formula	space group	case	functional	remark	result
O-site vacancy in amorphous quaternary In–Ga–Zn–O, In:Ga:Zn = 1:2:1	-	171-atom sample no. 1	r2SCAN	a learned potential made the glass; not checked against measurements	Em (long-range, from the deepest site), q = +2 1.60 eV
R3m phase of InGaZnO4 with aluminum impurities occupying 6.25% of the zinc lattice sites (7.7×10²⁰ per cm³)	-	crystal with Ga and Zn in separate layers, periodic array of neutral dopants, at the undoped r2SCAN lattice, no spin-orbit coupling	r2SCAN	the same calculation in HSE06 missed its lab check	Moss–Burstein shift from rigid-band filling of the pure host to the same electron concentration 1.005 eV; optical effective mass for the same electron doping modeled by a rigid Fermi-level shift in the undoped host 0.391 m0; unscreened plasma energy Ep for an equal density of conduction electrons in the frozen band structure of the undoped crystal 1.64 eV
D024 ZrPd3	P63/mmc	r2SCAN structure	r2SCAN	-	ρλ along the a axis at constant λ 41.5 ×10⁻¹⁶ Ω m²; c-axis ρ₀λ figure of merit in the constant-mean-free-path approximation 24.7 ×10⁻¹⁶ Ω m²; resistivity-mean free path product ρλ in the constant-λ approximation (from the orientationally averaged conductivity) 33.8 ×10⁻¹⁶ Ω m²
amorphous mixed oxide of indium, gallium and zinc in the atomic proportions 3:2:1	-	Zn atom (bonded to 5 O; 2.83 Å from the defect) at interstitial H (charge -1; as H on metal; nearest metals In at 1.7 Å, Zn at 2.8 Å, In at 3.1 Å, Ga at 3.2 Å and Ga at 3.2 Å)	HSE06 on r2SCAN geometries	such values missed their lab check; a learned potential made the glass; usually not the lowest form at this charge	⁶⁷Zn NQCC (C_Q) 18.8 MHz
an O vacancy with added N near the interface of amorphous HfO2 on amorphous In2O3	-	0.0 Å into the amorphous HfO2 from interface 1	HSE06	one site in one model	total spin magnetisation in charge state +4 1 μ_B; shortest bond length of the N atom, to O, charge state +4 1.295 Å; q_IAO(N), charge state +4 0.10 e; Hirshfeld spin on the main spin-bearing atom, N, q = +4 0.48 μ_B
Zr3NiO	Cmcm	r2SCAN structure, axes a < c < b	PBEsol + Boltzmann transport with a constant mean free path	not checked against measurements	three-axis average of the transverse orbital MR at a field-mean free path product of 100 T nm 1.3 %; three-axis average of the transverse orbital MR at a field-mean free path product of 1000 T nm 35 %; longitudinal orbital MR (three-axis average, field × mean free path = 100 T nm) 0.46 %; longitudinal orbital MR (three-axis average, field × mean free path = 1000 T nm) 8.1 %
β-Si3N4(0001) surface with 6.0 Cl atoms and 6.0 NH groups per nm²	-	aniline adsorbed, 1.50 nm² cell	rev-vdW-DF2//r2SCAN+rVV10	not checked against measurements	molecular adsorption energy, E(surface + molecule) − E(surface) − E(molecule) -0.36 eV
wurtzite GaN	P63mc	interstitial Li, charge +1, no free-carrier scattering, 1e20 defects/cm³, 300 K, relaxation-time approximation	HSE06 (partly with r2SCAN force constants) + T-matrix and Boltzmann transport	the same calculation in r2SCAN missed its lab check on dopants that give free carriers; the defect's scattering is probably a little low	frequency at which the cumulative κL reaches 50% of its total 2.3 THz; phonon mean free path Λ corresponding to a normalized cumulative thermal conductivity of 50% 880 nm
one Pd atom on free-standing monolayer h-BN with a single B vacancy, at 4% biaxial tension	-	where it lands, in a periodic sheet of 71 atoms	r2SCAN+rVV10	-	absolute HOMO level on the vacuum scale, atom side -4.84 eV; ε_LUMO relative to E_vac on the atom's side -4.39 eV
bare Ru(0001)	-	reaction Ru(tmm)(CO)3 → Ru(tmm)(CO)2* + CO* (Ru(tmm)(CO)3 = tricarbonyl(trimethylenemethane)ruthenium), 1.01 nm² cell, gas at 10 Pa	transition-state theory on optB88-vdW//r2SCAN+rVV10	r2SCAN+rVV10 missed its lab check on sticking probabilities; an unconfirmed saddle; the adsorbed molecule has a nearly broken bond; the product can fall back, so it assumes a further step that takes 1 s; with estimated vibrations	log10 of the net rate per site in s⁻¹ at 150 °C, ignoring competing reactions 3.2; log10 of the net rate per site in s⁻¹ at 250 °C, ignoring competing reactions 2.7; log10 of the net rate per site in s⁻¹ at 350 °C, ignoring competing reactions 2.4; log10 of the net rate per site in s⁻¹ at 450 °C, ignoring competing reactions 2.2
surface dissociation step CH3* + * → CH2* + H* on Al/Ni-terminated NiAl(110)	-	-	harmonic transition-state theory on r2SCAN+rVV10//rev-vdW-DF2	the same calculation in rev-vdW-DF2 missed its lab check on barriers	log10 of the forward rate coefficient in s⁻¹ at 200 °C 5.0; log10 of the forward rate coefficient in s⁻¹ at 300 °C 6.4; log10 of the forward rate coefficient in s⁻¹ at 400 °C 7.5; common logarithm of the rate constant of the back reaction in s⁻¹ per site, at 300 °C and unit coverages 8.4
amorphous mixed oxide of indium, gallium and zinc in the atomic proportions 1:3:2	-	O atom (bonded to 2 In and 2 Ga; 3.36 Å from the defect) at an O vacancy (charge +2; the missing O was bonded to 3 Ga; nearest metals Ga at 1.9 Å, Ga at 1.9 Å, Ga at 2.4 Å, Zn at 2.7 Å and Zn at 3.1 Å)	r2SCAN	not checked against measurements; a learned potential made the glass; without the cell's charged background, about 0.2 eV higher per unit of positive charge; with the core hole its sign may differ	initial-state O 1s core-level binding energy shift relative to the O average in the defect-free film 0.70 eV; initial-state contribution to the O 1s binding energy shift, referenced to the same atom with no defect present 0.28 eV
Si(100)-(2×1) passivated with one H per dimer atom (two per dimer)	-	etch step (*O)2(*SiH)SiF + HF(g) → (*O)2SiF2 + *SiH2 (HF breaking the Si-Si dimer bond; O inserted in two of its back bonds), 1.18 nm² cell	transition-state theory on rev-vdW-DF2//r2SCAN+rVV10	r2SCAN+rVV10 missed its lab check on barriers	lg(r/s⁻¹) per free surface site at 25 °C, starting from the gas at a pressure of 1 Torr -17.1; lg(r/s⁻¹) per free surface site at 250 °C, starting from the gas at a pressure of 1 Torr -8.5; lg(r/s⁻¹) per free surface site at 600 °C, starting from the gas at a pressure of 1 Torr -3.8; common logarithm of the elementary-step rate constant in s⁻¹ at 25 °C, referenced to the adsorbed state -11.3; common logarithm of the elementary-step rate constant in s⁻¹ at 250 °C, referenced to the adsorbed state -1.4
F on O's site in amorphous In-Zn oxide (In:Zn = 1:5)	-	at an O site originally bonded to Zn at 1.94 Å, Zn at 1.94 Å, Zn at 2.03 Å, Zn at 2.14 Å, Fermi level at the conduction band minimum, against ½F2 and ½O2	r2SCAN	a learned potential made the glass; not checked against measurements; one site in one model; in a larger cell the conduction band may take its electrons	formation energy of the defect in the -1 charge state 0.27 eV
amorphous MgSiO3	-	reaction Si-O + HF → Si-F + H-O of one molecule with one Si-O bond, at one 1.59 Å bond picked for a low transition state, with the attacked Si bonded to 4 O, and the leaving O to 1 Si and 2 Mg at angles of 90° and 135° to the bond	r2SCAN+rVV10	barely checked against measurements; a learned potential made the glass; other bonds change too; probably about 0.2 eV too low, to judge by coupled cluster on molecules; the search is unsure in glasses with a metal; the highest of 2 saddles; includes the molecule's move from another atom, where it may react more easily; the attacked bond doesn't fully break	ΔE‡ relative to the molecule's lowest minimum beside the bond 0.79 eV
the gas-phase dissociative electron attachment e⁻ + MoO(NH2)2 → MoO(NH2) + NH2⁻	-	-	PBE0-D3(BJ)//ωB97X-D3(BJ)	not checked against measurements; a ground state's spin is unsure	thermochemical threshold Eth(0 K) 2.89 eV
gas-phase reaction ScF2 → ScF + F	-	-	a collision-limit estimate on CCSD(T)//PBE0-D3(BJ)	not checked against measurements; a ground state's spin is unsure	upper-limit estimate of log10(k∞ / s⁻¹) at T = 200 °C -52.4; upper-limit estimate of log10(k∞ / s⁻¹) at T = 300 °C -40.5; upper-limit estimate of log10(k∞ / s⁻¹) at T = 400 °C -32.2
Sc–Te pair (neutral atoms, isolated)	-	lowest electronic state found, classical scattering by the repulsive part of the potential, by centre-of-mass energy	scalar-relativistic LDA	not checked against measurements	transport cross-section σtr at E = 100 eV 4.75 Å²; transport cross-section σtr at E = 300 eV 2.87 Å²; transport cross-section σtr at E = 1000 eV 1.45 Å²; transport cross-section σtr at E = 3000 eV 0.733 Å²
gas-phase dissociation GeMeF2⁻ → GeMeF + F⁻	-	-	ωB97M-V//ωB97X-D3(BJ)	not checked against measurements	ΔE_diss(0 K) 2.98 eV
freestanding HfO2 membrane with (101) faces and 8 cation layers, derived from the polar oIII polymorph (Pca2_1)	-	polar axis c, with 3 H2O taken up on each face and 1 × (H⁺ taken off on the positive face and H⁺ added on the negative face) per 36 Å² cell	r2SCAN+rVV10	not checked against measurements	⟨dM–O⟩ for μ_3-O at the negative polar surface 2.11 Å; mean atoms-in-molecules (AIM) charge per O atom bonded to 3 cations at the negative (P−) polar face -1.31 e; average cation–OH bond length for 1-fold coordinated OH on the negative polar surface 2.05 Å; mean Bader charge on OH bonded to 1 cation at the negative polar face -0.69 e; mean distance from OH to its 2 neighboring cations at the surface with negative polarization charge 2.20 Å; mean q_Bader of OH bound to 2 cations (P− surface) -0.70 e
monoclinic ZrO2	P21/c	Ca on Zr's site, with the pure elements as reservoirs	rev-vdW-DF2 with HSE06 band edges	not checked against measurements	formation energy (EF = Eg/2) 3.20 eV; lowest-formation-energy charge state at midgap -2 e
the Hf adatom on Al-terminated D022 Al3Hf(101)	-	ideal cut, lowest-energy termination	RPBE + transition-state theory with r2SCAN vibrations	the same calculation in r2SCAN missed its lab check on pure metals' adatoms; its lowest form is Hf on Al's site plus Al adatom; a lower path may exist	base-10 logarithm of the defect diffusion coefficient (cm²/s) across [010] at 300 °C -14.2; decimal logarithm of the thickness-weighted surface mass diffusivity δD in cm³/s at 100 °C, across [010], in the stoichiometric crystal -45.5; decimal logarithm of the thickness-weighted surface mass diffusivity δD in cm³/s at 300 °C, across [010], in the stoichiometric crystal -33.1; decimal logarithm of the thickness-weighted surface mass diffusivity δD in cm³/s at 400 °C, across [010], in the stoichiometric crystal -29.6
Pd3Be	Cmcm	r2SCAN structure, axes a < c < b	PBEsol	-	⟨vF⟩ 6.28 ×10⁵ m/s
gas-phase dissociative electron attachment e⁻ + WO2Me → WO2⁻ + CH3	-	-	CCSD(T)//ωB97X-D3(BJ)	not checked against measurements; some of this molecule's thresholds have a large triples correction; spin-contaminated	thermochemical threshold Eth(0 K) 1.20 eV